| Formula | Space group | System | Functional | Remark | Result |
|---|---|---|---|---|---|
| β-Ga2O3 | C2/m | Se on O's site, charge +1, spin 1/2, on the O site with 3 Ga at a mean 1.91 Å, about C1 symmetry, nucleus: Ga with 5 O at 1.92 to 2.14 Å and 1 Se at 2.40 Å, 2.4 Å from the atom with the most spin | HSE06 hybrid DFT | this charge is never the stable one; the isotropic part lacks core polarization | principal value of A(⁶⁹Ga) closest to zero -39.0 MHz; intermediate-magnitude principal value of the ⁶⁹Ga hyperfine tensor -40.2 MHz; ⁶⁹Ga A-tensor eigenvalue of largest magnitude -41.1 MHz |
| amorphous In-Ga-Zn oxide (In:Ga:Zn = 3:1:1) | - | H atom (of a hydroxyl; nearest O at 0.979 and 1.78 Å; its O has In at 2.17 Å (which has 6 O), In at 2.18 Å (6 O)) at interstitial H (charge -1; as a hydroxyl; nearest metals Ga at 2.6 Å, Ga at 2.7 Å, In at 2.7 Å, In at 2.8 Å and In at 3.2 Å) | r2SCAN meta-GGA | such values missed their lab check, which had only other elements; a learned potential made the glass; metals trap two of the electrons, and in HSE06 such forms are almost never as stable as charge +1 | electric quadrupole coupling constant C_Q of the ²H nucleus 0.246 MHz; EFG asymmetry parameter η 0.04 |
| the aqueous equilibrium [Cd(C2H8N2)(H2O)4]²⁺ ⇌ [Cd(C2H8N2)(OH)(H2O)2]⁺ + H2O + H⁺ | - | ligand, in any protonation state: ethylenediamine | LC-ωPBE-D3(BJ)/SMD//B3LYP-D4 with no outer waters and a literature proton hydration energy | the same calculation in ωB97M-V/SMD missed its lab check; the method's mean absolute error on like measurements is 4.1 log units | pK_a at 25 °C 11.5 |
| cation-codoped polar orthorhombic Hf₀.₅Zr₀.₅O₂ containing Sr (6.25% of cation sites) and W (6.25% of cation sites) | - | fully relaxed (zero stress), one Hf₁₄Zr₁₄Sr₂W₂O₆₄ SQS realization, single ferroelectric domain, Voigt axes 1 ∥ long lattice vector and 3 ∥ P counted from fluorite | GGA-PBEsol | not checked against measurements | C11 319 GPa; C22 355 GPa; C33 345 GPa; C23 122 GPa; C13 104 GPa; C12 128 GPa |
| HfO₂ + 6.25 at.% Ba (cation basis), orthorhombic Pbca, antipolar, with 3.12% of O sites empty to balance the dopant charge | - | film constrained in plane to the (001) net of the polar phase, biaxially strained by +2%, own lowest-energy orientation, alloy modeled by one Hf₃₀Ba₂O₆₂ SQS | HSE06 on r²SCAN+rVV10 geometries | not checked against measurements | HOMO energy relative to the polar Pca2_1 film, anion-aligned -0.11 eV; lowest unoccupied level relative to that of the polar Pca21 film, aligned at the anions 0.29 eV |
| non-crystalline In–Ga–Zn oxide with [In]:[Ga]:[Zn] = 1:4:1 | - | metal with a share of the trapped electrons at an O vacancy holding one H (charge -1; with two electrons trapped on metals) | LAK ΔSCF on r²SCAN geometries | not checked against measurements; a learned potential made the glass; without the cell's charged background, about 0.2 eV higher per unit of positive charge; some sites may ionize in a larger cell; some sites include a lasting rearrangement of the glass; most sites are probably less stable than at charge +1 | Zn 2p core-level shift (CLS) from the mean Zn 2p BE of the defect-free film, maximum across the 4 sites that are Zn 0.38 eV |
| clean Cu(100) | - | band of the antisymmetric C-H stretch of CH3 bonded to N (2 modes per cell) at the reacting site after the step SiMe3(NMe2) → SiMe3* + NMe2*, 1.0 nm² surface cell | r²SCAN+rVV10 | the product may have lower forms | mean bond distance of the stretching bonds 1.101 Å; longitudinal Cartesian force constant between the bonded atoms 27.5 eV/Å² |
| non-crystalline In-Zn oxide of metal composition In:Zn = 2:1 | - | defect-free | HSE06 ΔSCF on r²SCAN geometries | such values missed their lab check; a learned potential made the glass | Δ⟨BE(O 1s) − BE(Zn 2p)⟩ vs crystalline ZnO, max over 8 quenched samples -0.36 eV; 1-sigma scatter of the change in the average XPS binding energy difference O 1s − Zn 2p (8 quenched samples) 0.07 eV |
| N_O in amorphous Ga-Zn oxide (Ga:Zn = 1:1) | - | charge +1, as N bonded to an O, with O bonded to Ga at 1.85 Å, and N bonded to Ga at 1.89 Å, Ga at 1.98 Å, Zn at 1.99 Å | r2SCAN meta-GGA | a learned potential made the glass | R_O-N 1.481 Å; highest local vibrational mode frequency of the defect (harmonic, frozen host) 884 cm-1; net atomic charge of that O from Bader analysis -0.83 e; net atomic charge of that N from Bader analysis -0.93 e |
| reaction Si₂H₆* → SiH₃SiH₂* + H* on Si-terminated PtSi(011) (axes b < a < c) precovered with 15.8 Si per nm² | - | supercell area of 1.58 nm² | RPBE//rev-vdW-DF2 | the search may have missed a lower arrangement of the layer; the clean surface was searched harder than the layer | change in transition-state energy from the clean surface, with both energies relative to the gas 0.40 eV |
| h-BN | P6₃/mmc, #194 | pair made of a vacant boron site and a nitrogen-on-boron antisite, at the experimental lattice constant, q = 0, point group Cs | HSE06 hybrid DFT | - | smallest bond length r(N–N) in the defect center 1.229 Å |
| the aqueous cleavage of the Al-O bond of AlF2(H2O)-OAl(OH)2(H2O) (a cluster model of Al2O3) by HF | - | 3 further explicit waters, etchant at 1 mol/L, a path on which the metal first binds the new group | B3LYP-D4/C-PCM | this method missed its lab check; the metal has fewer neighbors than in many solids, so may react far more easily than its film; the metal may hold too few waters; ωB97M-V's barriers on metals are below measured ones; forms with a further bridge, which can be much lower, were left out | free energy rise between the two structures that determine the ωB97M-V barrier (25 °C) 35.7 kJ/mol |
| bare GaN(10-10) surface | - | ordered monolayer of the carboxylic acid C7HF5O2 (R-COOH → RCOO* + H*, R = pentafluorophenyl, H* on a surface anion), coverage 3.04 molecules nm⁻², 1 per surface cell | rev-vdW-DF2 | - | mean count of surface attachment bonds 2 per molecule; average adsorbate–substrate bond length d(O–Ga) 2.01 Å |
| o-HfO₂ | Pca2₁, #29 | pair made of substitutional zirconium on the hafnium site and substitutional carbon on the oxygen site, charge -2, at a 4-fold site of O, C1 symmetry, atom: the defect's C, with 3 Hf and 1 Zr as neighbours | r2SCAN meta-GGA | - | largest eigenvalue of the on-site force-constant matrix (all other atoms held fixed) 28.8 eV/Å²; second-largest eigenvalue of the single-atom Hessian (all other atoms frozen) 21.9 eV/Å²; on-site force constant along the softest direction (all other atoms fixed) 19.4 eV/Å² |
| the reaction WCl6* → WCl5* + Cl* on Si-terminated tetragonal WSi2(112) precovered with 18.5 W per nm² | - | 1.24 nm² cell | harmonic transition-state theory on optB88-vdW//rev-vdW-DF2 | the same calculation in rev-vdW-DF2 missed its lab check on clean surfaces' barriers; an adsorbed state may be short-lived; it may split as it lands; the layer is metastable; only an estimate, as no saddle converged | log10 of the forward rate constant in s⁻¹ at 200 °C 12.1; log10 of the forward rate constant in s⁻¹ at 300 °C 12.1; log10 of the forward rate constant in s⁻¹ at 400 °C 12.1; log10 kb (s⁻¹ per site, unit coverages) at 300 °C -26.7 |
| clean Al(111) | - | ordered monolayer of the sulfonic acid C6H6O3S (R-SO3H → RSO3* + ½ H2, R = phenyl), coverage 3.63 molecules nm⁻², 1 per surface cell | r²SCAN+rVV10 on rev-vdW-DF2 geometries | this kind of calculation missed its lab check; such changes were mostly too negative; a thicker slab binds a little more weakly | Φ_coated − Φ_uncoated -1.58 eV |
| sapphire (Al₂O₃) | - | substitutional cobalt on the aluminum site, charge -1, spin 3/2, about C3 symmetry, nucleus: Co with 6 O at 1.97 to 2.14 Å, part of the defect and with the most spin | HSE06 hybrid DFT | not checked against measurements | ⁵⁹Co nuclear quadrupole coupling constant 120 MHz; EFG asymmetry parameter η 0.00 |
| In₃AlAs₄ | P-43m, #215 | interstitial argon atom, ordered alloy, under the most favorable growth conditions for the defect, Δμ_Ar = 0 eV relative to the elemental phase | r²SCAN+rVV10 with HSE06 band edges | a lower state may be missing; not checked against measurements | defect formation energy ΔHD,q (q = +2, EF = EV) 2.90 eV; defect formation energy ΔHD,q (q = +1, EF = EV) 3.50 eV; defect formation energy ΔHD,q (q = 0, EF = EV) 3.28 eV; midgap formation energy 3.28 eV |
| rutile GeO2 | P42/mnm | Zn on Ge's site, charge +1, spin 3/2, about C2h symmetry, nucleus: O with 2 Ge at 1.93 to 1.95 Å and 1 Zn at 2.06 Å, with the most spin, mean of 2 alike | r²SCAN on HSE06 geometries | in a test radical the isotropic part was over 25% off the all-electron value | ¹⁷O hyperfine coupling (Axx + Ayy + Azz)/3 -23.3 MHz; ¹⁷O dipolar hyperfine coupling T (A∥ = a_iso + 2T) -26.5 MHz |
| non-crystalline In–Ga–Zn oxide with [In]:[Ga]:[Zn] = 2:1:3 | - | In atom (bonded to 5 O; 3.77 Å from the defect) at interstitial H (charge +1; as a hydroxyl; nearest metals Ga at 2.5 Å, In at 2.5 Å, Ga at 2.8 Å, Zn at 2.9 Å and In at 2.9 Å) | LAK on r²SCAN geometries | such values missed their lab check, which had only other elements; a learned potential made the glass | quadrupole coupling constant C_Q of ¹¹⁵In -141 MHz |
| fluorinated ZnO(10-10) in the wurtzite structure, 11.9×10¹⁴ F/cm² | - | ligand transfer F* + Al(C2H5)3 → C2H5* + AlF(C2H5)2, which hands C2H5 to a top Zn atom (originally bonded to 4 F and 1 O), 1.34 nm² supercell | r²SCAN+rVV10 | not checked against measurements; the surface is metastable, as it has a lower form | energy of the most stable bound configuration located relative to reactants at infinite separation -2.62 eV; ΔE_rxn from the most strongly bound state found to the separated products 1.98 eV |
| amorphous SiO₂ surface at a coverage of 4.1 OH per nm² | - | Hf atom (in C12H28HfO4; bonded to 4 O, and to O of the surface) of reacted Hf(OiPr)4 (split into C9H21HfO3 (on O) and C3H7O (on Si)), θ = 0.34 nm⁻² | HSE06 ΔSCF on r²SCAN+rVV10 geometries | not checked against measurements; one small patch, and a learned potential made the glass; the surface is metastable, as it has a lower form; other products may be lower; less sure for a transition metal in a compound | core-level Hf 4f7/2 binding-energy shift (relative to Hf bonded to 4 O in gaseous Hf(OiPr)4) 0.08 eV |
| RuO(cymene) adsorbed on Ru(10-15) precovered with 8.9 O per nm² | - | 1.69 nm² cell, cymene: p-cymene | rev-vdW-DF2 | the layer rearranges into a higher form than its reference, and a lower one may exist; the layer has a lower arrangement that the search missed; the search may have missed a lower arrangement of the layer | shortest adsorbate-surface Ru-Ru bond length 2.69 Å; shortest O–Ru bond length between adsorbate and surface 2.02 Å; max. Ru-C bond length (adsorbate) 2.36 Å; r_max(C–C), adsorbate-internal bonds 1.53 Å; d_Ru–O of the adsorbed species 2.01 Å |
| aqueous oxidation of the Si-H bond of an edge Si(OH)-H group on an H-capped ten-atom silicon cage modelling the Si(100) face, by H₂O₂ with HF | - | 3 extra explicit H2O, preassociated etchant at 1 mol/L, multistep oxidation | ωB97M-V/SMD//B3LYP-D4 | this method missed its lab check | gas-phase ΔEel part of the activation Gibbs energy at 25 °C 68.1 kJ/mol; ΔΔG‡_solv (continuum model, 25 °C) -9.3 kJ/mol; zero-point energy contribution to the Gibbs free energy of activation at 25 °C -7.2 kJ/mol; thermal enthalpy contribution to the Gibbs free energy of activation at 25 °C -0.4 kJ/mol; −TΔS contribution to ΔG‡ at 25 °C 55.4 kJ/mol |
| GaAs | F-43m | interstitial F at the Ga core of the Lomer edge dislocation, Burgers vector 1/2⟨110⟩, line along ⟨110⟩, glide plane (001), core structure: 5/7 ring, one defect per 16.0 Å of line | r2SCAN meta-GGA | this method missed its lab check in Si; the clean dislocation would itself be charged; includes the potential of a charged line, which depends on the cell; the crystal between the cell's cores is strongly sheared | E_bind to the dislocation, positive when bound, EF at 47% of Eg from the valence band maximum, q_core = +1 and q_bulk = -1 1.80 eV |
| gas-phase reaction Hf(CH3O)3Cp + SiH3NHSiH3 → Hf(N(SiH3)2)(CH3O)2Cp + CH3OH | - | second reactant: a molecular model of an imide bridge; surface modeled: silicon nitride | transition-state theory with Eckart tunneling on ωB97M-V//ωB97X-D3(BJ) | not checked against measurements | log10 P_rxn (per collision, T = 100 °C, high-pressure limit) -10.7; log10 P_rxn (per collision, T = 200 °C, high-pressure limit) -9.9; log10 P_rxn (per collision, T = 300 °C, high-pressure limit) -9.3; log10 P_rxn (per collision, T = 400 °C, high-pressure limit) -8.9 |
| sinoite (Si₂N₂O) | - | oxygen-on-nitrogen antisite, M_tot = 0 μ_B at q = -1, M_tot = 1 μ_B at q = -2, metastable state at q = -2 | r2SCAN meta-GGA | one charge is never the lowest (negative U); one charge would lose its carrier to a band; from an extrapolated curve; such barriers missed their lab check, and real ones can be far lower | electron capture barrier from Marcus theory (initial charge state -1) 0.54 eV |
| the reaction CH3OH* → CH3O* + H* on Mo(110) precovered with 4.5 N(CH3)2 per nm² | - | 1.12 nm² cell | harmonic transition-state theory on optB88-vdW//rev-vdW-DF2 | the same calculation in rev-vdW-DF2 missed its lab check on clean surfaces' barriers; the layer rearranges into a higher form than its reference, and a lower one may exist | log10 of the forward rate constant in s⁻¹ at 200 °C 10.6; log10 of the forward rate constant in s⁻¹ at 300 °C 10.8; log10 of the forward rate constant in s⁻¹ at 400 °C 11.0; log10 kb (s⁻¹ per site, unit coverages) at 300 °C -3.1 |
| clean Y₂O₃(111) surface of the bixbyite phase | - | ligand transfer O* + CCl4 → O-CCl3* + Cl*, which hands Cl to a top Y atom (originally bonded to 5 O), 1.94 nm² supercell | r²SCAN+rVV10 | the ligand ends on another atom | zero-point vibrational energy correction to the reaction energy, separated reactants to product 0.04 eV |
| InP (F-43m) with Y on 3.12% of the In sites (6.1×10²⁰ cm⁻³) | - | periodic array of neutral dopants, at the undoped r2SCAN+rVV10 lattice, no spin-orbit coupling | TASK on r²SCAN geometries | not checked against measurements | zone-folding-corrected conduction-band group velocity relative to the undoped band's, at the Fermi level that one electron per dopant would give 0.99; unfolded conduction band (CB) weight at the Fermi level for an electron density equal to the dopant density 92 %; Y character of the CB (at EF for 1 e⁻ per dopant) 2.1 %; fraction of the conduction band on the replaced host atom prior to doping, at the filling level for one electron per dopant 1.7 % |
| gas-phase dissociative ionization e⁻ + SiF(OMe)3 → SiF(OMe)2⁺ + OCH3 + 2 e⁻ | - | - | CCSD(T)//ωB97X-D3(BJ) | not checked against measurements | thermochemical threshold at 0 K 12.27 eV |
| aqueous conversion of [Sn(NH2OH)2(H2O)2]²⁺ (distorted seesaw, singlet, ligand bound by 2 O on N, protonated at amine N ×2) to [Sn(NH2OH)2(H2O)]²⁺ (trigonal pyramidal, singlet, ligand bound by 2 O on N, protonated at amine N ×2) | - | balanced by liquid water; ligand, in any protonation state: hydroxylamine | r²SCAN-D4/SMD//B3LYP-D4 with no outer waters | not checked against measurements | ΔG⦵ at 25 °C 6.7 kJ/mol |